DFT results

We ran r2SCAN meta-GGA on the sodium lithium chloride NaLiCl2 (P4/mmm, No. 123) (remark: doubtful: it includes the strain energy of another functional's geometry) and found that its formation enthalpy is -2.0 eV/atom.
When HfSiGeN4 (Cm, No. 8) is calculated with DFT (PBE) (remark: doubtful: it includes the strain energy of another functional's geometry), the formation enthalpy is -0.7 eV/atom.